Calculated properties

At the r²SCAN level, an O atom (bonded to 3 In and 1 Zn; 3.39 Å from the defect) at an O vacancy holding one H (charge -1; as H on metal; the missing O was bonded to 3 In and 1 Zn; nearest metals In at 1.7 Å, In at 2.1 Å, In at 2.5 Å, In at 2.7 Å and Zn at 3.7 Å) in amorphous In-Ga-Zn oxide (In:Ga:Zn = 3:1:2) (remark: not checked against measurements; a learned potential made the glass; it may ionize in a larger cell; metals trap two of the electrons, and in HSE06 such forms are almost never as stable as charge +1; without the cell's charged background, about 0.2 eV higher per unit of positive charge; with the core hole its sign may differ) shows an initial-state O 1s core-level shift (CLS) from the mean O binding energy in the defect-free film of -0.49 eV and an initial-state O 1s core-level binding energy shift relative to the same atom in the defect-free structure of 0.15 eV. According to r²SCAN, an O atom (bonded to 2 In and 2 Zn; to 1 In and 2 Zn without the defect; 3.07 Å from the defect) at interstitial H (charge -1; as H on metal; nearest metals Zn at 1.6 Å, Zn at 1.7 Å, In at 2.9 Å, In at 3.1 Å and Zn at 3.3 Å) in amorphous In-Ga-Zn oxide (In:Ga:Zn = 2:1:3) (remark: not checked against measurements; a learned potential made the glass; usually not the lowest form at this charge; without the cell's charged background, about 0.2 eV higher per unit of positive charge; with the core hole its sign may differ) has an initial-state O 1s core-level shift (CLS) from the mean O binding energy in the defect-free film of -0.02 eV and an initial-state O 1s core-level binding energy shift relative to the same atom in the defect-free structure of -0.14 eV. According to r²SCAN, an O atom (bonded to 4 In; 2.22 Å from the defect) at interstitial H (charge +1; as a hydroxyl; nearest metals In at 2.6 Å, Zn at 2.6 Å, In at 2.6 Å, In at 2.6 Å and In at 2.7 Å) in amorphous In-Ga-Zn-O (In:Ga:Zn = 5:1:3) (remark: not checked against measurements; a learned potential made the glass; without the cell's charged background, about 0.2 eV higher per unit of positive charge; with the core hole its sign may differ) has an initial-state O 1s core-level shift (CLS) from the mean O binding energy in the defect-free film of -0.31 eV and an initial-state O 1s core-level binding energy shift relative to the same atom in the defect-free structure of 0.17 eV. According to r²SCAN, an O atom (bonded to 3 Ga; 3.23 Å from the defect) at an O vacancy holding two H (charge +2; as one H on metal and a hydroxyl; the missing O was bonded to 2 Ga and 2 Zn; nearest metals Ga at 1.8 Å, Zn at 2.2 Å, Ga at 2.3 Å, Zn at 2.5 Å and Ga at 3.2 Å) in amorphous GaZnO_x (Ga/Zn = 5/1) (remark: not checked against measurements; a learned potential made the glass; without the cell's charged background, about 0.2 eV higher per unit of positive charge; with the core hole its sign may differ) has an initial-state O 1s core-level shift (CLS) from the mean O binding energy in the defect-free film of -0.18 eV and an initial-state O 1s core-level binding energy shift relative to the same atom in the defect-free structure of 0.25 eV. At the r²SCAN level, an O atom (bonded to 3 In; to 2 In and 1 Zn without the defect; 2.71 Å from the defect) at interstitial H (charge -1; as H on metal; nearest metals Zn at 1.6 Å, In at 2.0 Å, Zn at 3.0 Å, Ga at 3.1 Å and Zn at 3.2 Å) in amorphous In-Ga-Zn-O (In:Ga:Zn = 5:1:6) (remark: not checked against measurements; a learned potential made the glass; usually not the lowest form at this charge; without the cell's charged background, about 0.2 eV higher per unit of positive charge; with the core hole its sign may differ) shows an initial-state O 1s core-level shift (CLS) from the mean O binding energy in the defect-free film of -0.72 eV and an initial-state O 1s core-level binding energy shift relative to the same atom in the defect-free structure of -0.56 eV. According to r²SCAN, an O atom (bonded to 4 In; 2.88 Å from the defect) at an O vacancy holding one H (charge +1; as H on metal; the missing O was bonded to 3 In and 1 Ga; nearest metals Ga at 1.8 Å, In at 2.3 Å, In at 2.4 Å, In at 2.8 Å and In at 3.7 Å) in amorphous InGaO_x (In/Ga = 3/1) (remark: not checked against measurements; a learned potential made the glass; without the cell's charged background, about 0.2 eV higher per unit of positive charge; with the core hole its sign may differ) has an initial-state O 1s core-level shift (CLS) from the mean O binding energy in the defect-free film of 0.20 eV and an initial-state O 1s core-level binding energy shift relative to the same atom in the defect-free structure of 0.15 eV. At the r²SCAN level, an O atom (bonded to 1 In and 2 Ga; 3.72 Å from the defect) at interstitial H (charge +1; as a hydroxyl; nearest metals Ga at 2.4 Å, Ga at 2.7 Å, In at 2.8 Å, Ga at 3.1 Å and Ga at 3.4 Å) in amorphous In-Ga-Zn-O (In:Ga:Zn = 3:2:1) (remark: not checked against measurements; a learned potential made the glass; without the cell's charged background, about 0.2 eV higher per unit of positive charge; with the core hole its sign may differ) shows an initial-state O 1s core-level shift (CLS) from the mean O binding energy in the defect-free film of 0.41 eV and an initial-state O 1s core-level binding energy shift relative to the same atom in the defect-free structure of 0.42 eV. At the r²SCAN level, an O atom (bonded to 2 In, 1 Ga and 1 Zn; 2.65 Å from the defect) at an O vacancy holding one H (charge -1; as H on metal; the missing O was bonded to 2 In, 1 Ga and 1 Zn; nearest metals In at 2.0 Å, Zn at 2.0 Å, Ga at 2.5 Å, In at 2.6 Å and Zn at 3.1 Å) in amorphous In-Ga-Zn-O (In:Ga:Zn = 1:3:6) (remark: not checked against measurements; a learned potential made the glass; the structure isn't a minimum in HSE06; metals trap two of the electrons, and in HSE06 such forms are almost never as stable as charge +1; includes a lasting rearrangement of the glass; without the cell's charged background, about 0.2 eV higher per unit of positive charge; with the core hole its sign may differ) shows an initial-state O 1s core-level shift (CLS) from the mean O binding energy in the defect-free film of -0.37 eV and an initial-state O 1s core-level binding energy shift relative to the same atom in the defect-free structure of 0.15 eV. At the r²SCAN level, an O atom (bonded to 1 In and 2 Ga; 3.05 Å from the defect) at an O vacancy holding one H (charge +1; as H on metal; the missing O was bonded to 1 In, 1 Ga and 2 Zn; nearest metals Zn at 1.6 Å, In at 2.2 Å, Zn at 2.6 Å, Ga at 3.1 Å and In at 3.4 Å) in amorphous InGaZnO4 cooled from the melt at 270 K/ps (remark: not checked against measurements; a learned potential made the glass; includes a lasting rearrangement of the glass; without the cell's charged background, about 0.2 eV higher per unit of positive charge; with the core hole its sign may differ) shows an initial-state O 1s core-level shift (CLS) from the mean O binding energy in the defect-free film of 0.52 eV and an initial-state O 1s core-level binding energy shift relative to the same atom in the defect-free structure of -0.09 eV. According to r²SCAN, an O atom (bonded to 2 Ga and 1 Zn; 2.67 Å from the defect) at interstitial H (charge -1; as a hydroxyl; nearest metals Zn at 2.4 Å, Zn at 2.5 Å, Zn at 2.8 Å, In at 2.9 Å and Ga at 2.9 Å) in amorphous In-Ga-Zn-O (In:Ga:Zn = 1:3:2) (remark: not checked against measurements; a learned potential made the glass; metals trap two of the electrons, and in HSE06 such forms are almost never as stable as charge +1; without the cell's charged background, about 0.2 eV higher per unit of positive charge; with the core hole its sign may differ) has an initial-state O 1s core-level shift (CLS) from the mean O binding energy in the defect-free film of -0.28 eV and an initial-state O 1s core-level binding energy shift relative to the same atom in the defect-free structure of -0.25 eV. At the r²SCAN level, an O atom (bonded to 3 In and 1 Zn; 3.21 Å from the defect) at an O vacancy (charge 0; the missing O was bonded to 3 In and 1 Zn; nearest metals In at 1.8 Å, Zn at 1.8 Å, In at 2.5 Å, In at 3.1 Å and Zn at 3.6 Å) in amorphous In-Ga-Zn oxide (In:Ga:Zn = 4:2:3) (remark: not checked against measurements; a learned potential made the glass; with the core hole its sign may differ) shows an initial-state O 1s core-level shift (CLS) from the mean O binding energy in the defect-free film of -0.44 eV and an initial-state O 1s core-level binding energy shift relative to the same atom in the defect-free structure of -0.08 eV. According to r²SCAN, an O atom (bonded to 2 In and 3 Zn; 3.38 Å from the defect) at an O vacancy (charge 0; the missing O was bonded to 2 In and 1 Zn; nearest metals Zn at 1.7 Å, In at 1.7 Å, In at 2.1 Å, In at 3.2 Å and In at 3.4 Å) in amorphous InZnO_x (In/Zn = 1/1) (remark: not checked against measurements; a learned potential made the glass; with the core hole its sign may differ) has an initial-state O 1s core-level shift (CLS) from the mean O binding energy in the defect-free film of 0.09 eV and an initial-state O 1s core-level binding energy shift relative to the same atom in the defect-free structure of 0.05 eV. At the r²SCAN level, an O atom (bonded to 3 In and 1 Ga; 3.86 Å from the defect) at an O vacancy (charge 0; the missing O was bonded to 2 In and 1 Ga; nearest metals In at 1.5 Å, In at 1.8 Å, Ga at 1.9 Å, Ga at 3.5 Å and In at 3.6 Å) in amorphous InGaO_x (In/Ga = 2/1) (remark: not checked against measurements; a learned potential made the glass; with the core hole its sign may differ) shows an initial-state O 1s core-level shift (CLS) from the mean O binding energy in the defect-free film of 0.82 eV and an initial-state O 1s core-level binding energy shift relative to the same atom in the defect-free structure of 0.37 eV. According to r²SCAN, an O atom (bonded to 2 In and 2 Ga; 2.69 Å from the defect) at an O vacancy (charge 0; the missing O was bonded to 1 In and 3 Ga; nearest metals In at 1.5 Å, Ga at 1.6 Å, Ga at 2.7 Å, Ga at 2.7 Å and Ga at 3.1 Å) in amorphous InGaO_x (In/Ga = 1/1) (remark: not checked against measurements; a learned potential made the glass; includes a lasting rearrangement of the glass; with the core hole its sign may differ) has an initial-state O 1s core-level shift (CLS) from the mean O binding energy in the defect-free film of 0.17 eV and an initial-state O 1s core-level binding energy shift relative to the same atom in the defect-free structure of 0.07 eV. According to r²SCAN, an O atom (bonded to 2 Ga and 1 Zn; 2.73 Å from the defect) at interstitial H (charge -1; as a hydroxyl; nearest metals Ga at 2.4 Å, Zn at 2.4 Å, Ga at 2.7 Å, Ga at 2.9 Å and Ga at 2.9 Å) in amorphous Ga-Zn oxide (Ga:Zn = 2:1) (remark: not checked against measurements; a learned potential made the glass; metals trap two of the electrons, and in HSE06 such forms are almost never as stable as charge +1; includes a lasting rearrangement of the glass; without the cell's charged background, about 0.2 eV higher per unit of positive charge; with the core hole its sign may differ) has an initial-state O 1s core-level shift (CLS) from the mean O binding energy in the defect-free film of 0.15 eV and an initial-state O 1s core-level binding energy shift relative to the same atom in the defect-free structure of 0.21 eV. At the r²SCAN level, an O atom (of a hydroxyl; neighbours Ga at 1.96 Å (which has 5 O), In at 2.15 Å (6 O); H at 0.995 Å; 1.0 Å from the defect) at interstitial H (charge +1; as a hydroxyl; nearest metals Ga at 2.4 Å, Ga at 2.5 Å, In at 2.5 Å, Ga at 2.8 Å and Ga at 2.9 Å) in amorphous InGaO_x (In/Ga = 1/5) (remark: not checked against measurements; a learned potential made the glass; without the cell's charged background, about 0.2 eV higher per unit of positive charge; with the core hole its sign may differ) shows an initial-state O 1s core-level shift (CLS) from the mean O binding energy in the defect-free film of 1.01 eV and an initial-state O 1s core-level binding energy shift relative to the same atom in the defect-free structure of 1.59 eV.